First-principles data

When Y on Cd's site in wurtzite CdSe (P63mc) is calculated with HSE06 hybrid DFT, the (+/0) donor level above the valence band is 1.57 eV and the (+/0) donor level below the conduction band is 0.02 eV.
When a Mn-on-Cd substitution in Cd3O2S (Cc, #9) (4a (0.06, 0.23, 0.51)) is calculated with r2SCAN with HSE06 band edges, the (3+/2+) triple donor level above the valence band is 0.21 eV, the (3+/2+) triple donor level below the conduction band is 0.94 eV, the (2+/+) double donor level above the valence band is 0.45 eV, the (2+/+) double donor level below the conduction band is 0.70 eV, the (+/0) donor level above the valence band is 0.96 eV and the (+/0) donor level below the conduction band is 0.18 eV.
When a S vacancy in InS (Pnnm, #58) is calculated with HSE06 hybrid DFT, the (2+/0) transition level above the valence band is 1.23 eV, the (2+/0) transition level below the conduction band is 0.97 eV, the (0/-) acceptor level above the valence band is 1.77 eV, the (0/-) acceptor level below the conduction band is 0.43 eV, the (-/2-) double acceptor level above the valence band is 1.96 eV and the (-/2-) double acceptor level below the conduction band is 0.24 eV.
When an In-on-Cd substitution in Zn3CdSe4 (P-43m, #215) is calculated with HSE06 hybrid DFT, the (+/0) donor level above the valence band is 2.08 eV and the (+/0) donor level below the conduction band is 0.02 eV.
When a C-on-Sb substitution in GaCdSbS (R3m, #160) is calculated with HSE06 hybrid DFT, the (0/-) acceptor level above the valence band is 0.03 eV and the (0/-) acceptor level below the conduction band is 0.88 eV.
When interstitial H in Sr2TiO9P2 (Cc, #9) is calculated with r2SCAN with HSE06 band edges (remark: further charges may be stable), the (+/0) donor level above the valence band is 3.44 eV and the (+/0) donor level below the conduction band is 1.09 eV.
We ran r2SCAN+rVV10 with HSE06 band edges on P on Si's site in stannite Cu2HgSiTe4 (I-42m) and found that its (+/0) donor level above the valence band is 0.58 eV and its (+/0) donor level below the conduction band is 0.26 eV.
When a H vacancy in C12H18Al2Cl6S2 (C2/c, #15) is calculated with HSE06 hybrid DFT, the (+/0) donor level above the valence band is 0.10 eV, the (+/0) donor level below the conduction band is 5.10 eV, the (0/-) acceptor level above the valence band is 4.35 eV and the (0/-) acceptor level below the conduction band is 0.84 eV.
When a S vacancy in GaCdAsS (R3m, #160) is calculated with HSE06 hybrid DFT, the (2+/0) transition level above the valence band is 0.48 eV and the (2+/0) transition level below the conduction band is 0.91 eV.
When the Si–H complex (Si_Hf–H_i) in ZrHfO4 (Pc, #7) (alloy in an ordered configuration) is calculated with r2SCAN meta-GGA, the (+/-) transition level above the valence band is 2.81 eV.
When a N-on-Te substitution in HgCu2SiTe2S2 (C2, #5) is calculated with HSE06 hybrid DFT, the (0/-) acceptor level above the valence band is 0.02 eV and the (0/-) acceptor level below the conduction band is 0.99 eV.
We ran DD-RSH-CAM on an O vacancy in BaZr4P6O24 (R-3, #148) (site (-0.02, 0.18, 0.8), multiplicity 18, Wyckoff letter f) and found that its (2+/0) transition level above the valence band is 4.56 eV, its (2+/0) transition level below the conduction band is 4.48 eV, its (0/-) acceptor level above the valence band is 7.30 eV and its (0/-) acceptor level below the conduction band is 1.74 eV.